Calculations on CaReCN (P63mc) with GGA-PBE yield a net magnetization of 0.00 Bohr magnetons per atom.

With HSE06, we obtain for Hf1 O4 Pt1 (Cmmm) a theoretical electronic band gap of 2.21 eV.

With r²SCAN, we obtain for P1 Po1 Rb1 Zn2 (I4mm) a calculated density of 5.61 g cm⁻³, a formation energy with respect to competing phases of 53 meV atom⁻¹ and an energy of cohesion of 2.38 eV per atom.

With r²SCAN+rVV10, we obtain for Cl1 I1 Tl1 (P2$_1$/c) an E$_{form}$ of -0.79 eV per atom.

With r²SCAN, of the electrons alone, at long wavelengths, we obtain for K2 O4 W1 (C2/m) an index of refraction of 1.592 and an optical birefringence of 0.007.

Calculations on PbSb2O6-type SrSb$_2$O$_6$ with HSE06 yield a theoretical E$_g$^dir of 5.14 eV, a calculated density of 5.43 g cm⁻³ and a formation energy with respect to competing phases of -127 meV atom⁻¹.

With r²SCAN, of the electrons alone, at long wavelengths, we obtain for F7 K1 Sn1 Zr1 (Cmcm) an optical birefringence of 0.048 and an index of refraction of 1.560.

With rev-vdW-DF2, we obtain for PbBrCl (Pnma) a calculated density of 6.50 g cm⁻³ and a formation energy with respect to competing phases of -15 meV atom⁻¹.

With GGA-PBE, we obtain for H1 Na1 Se1 (R3m) a net magnetization of 0.00 Bohr magnetons per atom.

With r²SCAN, we obtain for Hf3Ti2Ga3H (P63/mcm) a maximum local moment m$_{max}$ of 0.52 μ_B, a spontaneous magnetization of 0.00 T, an abs(P(E$_F$)) of 0.0 % and an energy by which FM order is favored over the best competing order of -8 meV per magnetic atom.

Calculations on Cd1 Rb2 Se4 Ti1 (Fddd) with r²SCAN with independent particles and HSE06's gap yield an IPA optical dielectric constant of 4.52, an Abbe value of 10.1, a difference in optical absorption threshold between polarizations of 0.13 eV, a photovoltaic efficiency limit for an absorber thickness of 500 nm of 2.5 % and an optical absorption coefficient α at 589 nm of 0.00 per μm.

Calculations on CsKO (P4/nmm) with HSE06 yield a theoretical electronic band gap of 2.89 eV.

Calculations on Na2Au6In5 (Pm-3) with r²SCAN yield an E$_{form}$ of -0.34 eV per atom.

Calculations on Hf3 Hg5 Zr1 (I4mm) with PBEsol, quasi-harmonic to first order yield a direction-averaged linear CTE at 300 K from PBEsol of 12.7 10⁻⁶/K, an average α$_L$ (PBEsol, 300–1000 K) of 13.1 10⁻⁶/K, a GGA-PBEsol mean Grüneisen coefficient at 300 K of 2.13 and a PBEsol thermal pressure coefficient at 300 K of 4.36 MPa/K.

With HSE06, we obtain for YBi2O3Cl3 (C2/m) a theoretical electronic band gap of 4.64 eV.

Calculations on BaTe2 (I4/mcm) with rev-vdW-DF2 yield a mean atomic volume of 38.3 Å³ per atom.

With HSE06, we obtain for Ba1 Cd1 H1 Sb1 (P3m1) a theoretical E$_g$^dir of 1.73 eV.

Calculations on Cd1 Cl1 H1 O1 (P6$_3$mc) with DD-r²SCANH with spin-orbit coupling yield a theoretical electronic band gap of 5.49 eV.

Calculations on F6 Ga1 K2 Li1 (P4/mmm) with r²SCAN yield a net magnetization of 0.00 Bohr magnetons per atom.

Calculations on Hf2 Ni1 S4 (Cm) (temperature: 600, doping: 21) with r²SCAN yield an electron conductivity effective mass at n = 10²¹ cm⁻³ and 600 K of 1.00 mₑ, a complexity factor N$_v$*K* for n-type doping of 10²¹ carriers/cm³ at 600 K of 2.8, a maximum n-type power factor along the best axis at 600 K (τ = 10 fs) of 49.0 μW/(cm K²), a conductivity effective mass m*$_c$ at 600 K for a hole concentration of 10²¹ cm⁻³ of 1.33 mₑ, a N$_v$*K* (p = 10²¹ cm⁻³, T = 600 K) of 1.3 and a p-type PF_max (best axis, 600 K, τ = 10 fs) of 25.6 μW/(cm K²).

Calculations on K2Mg(CO3)2 (R-3m) with HSE06 yield an optical dielectric constant of 2.39, a frequency of the lowest-lying optic mode at the zone centre of 71 cm-1 and a max. Gamma-point phonon frequency (incl. LO/TO splitting) of 1609 cm-1.

Calculations on Cl1 I1 Pd1 (P2$_1$/c) with HSE06 yield a theoretical electronic band gap of 1.92 eV.

With r²SCAN, we obtain for Ga1 Ge1 Mg1 (P4/nmm) a hyperbolic window width ΔE of 0.00 eV, a chroma of 2, a lightness L* of 85, a redness (a*) of 1, a yellowness (b*) of -2 and a smallest principal plasma frequency ħω_p of 5.56 eV.

Calculations on Na1 O5 Sc1 Zn3 (P3m1) with HSE06 yield a mean atomic volume of 11.8 Å³ per atom.

Calculations on H3 K1 Na2 (P-3m1) with HSE06 yield a theoretical E$_g$^dir of 4.57 eV.

Calculations on P1 Rb1 S4 Zn1 (I-4) with r²SCAN+rVV10 yield a mean atomic volume of 25.4 Å³ per atom.

Calculations on F6 Na1 Rb1 Si1 (F-43m) with r²SCAN, of the electrons alone, at long wavelengths yield an index of refraction of 1.357 and an optical birefringence of 0.000.

Calculations on ThP2 (I4mm) with r²SCAN yield a mean atomic volume of 22.5 Å³ per atom.

Calculations on Cu1 Pt2 Zn1 (Fm-3m) with phonons alone in PBEsol, at 300 K, with spin-orbit coupling yield a resistivity due to phonon scattering at 300 K, calculated with spin-orbit interaction of 3.03 μΩ cm and a conduction-electron mean free path at 300 K with spin-orbit effects included of 52.9 nm.

Calculations on K2 N12 Zn1 (P-4) with HSE06 yield a theoretical E$_g$^dir of 5.33 eV.

Calculations on RbAuCl3 (C2/m) with r²SCAN+rVV10 yield a net magnetization of 0.00 Bohr magnetons per atom.

Calculations on Ga1 O3 Rh1 (P6$_3$/mmc) (temperature: 300, grain: 20) with Boltzmann equation in PET-MAD, on a structure that the potential relaxed and DFT didn't yield an off-diagonal fraction κ$_{OD}$/κ$_L$ at 300 K (phonon Boltzmann transport, MLFF) of 0.0 %, a 4-phonon scattering normalised by total scattering for heat-transporting modes at 300 K (phonon Boltzmann equation, MLFF) of 4 %, a Λ$_{50}$ at 300 K (phonon BTE, MLIP) of 117.5 nm and a direction-averaged κ$_L$ for 20 nm grains at 300 K from the phonon BTE with an MLIP of 12.68 W m⁻¹ K⁻¹.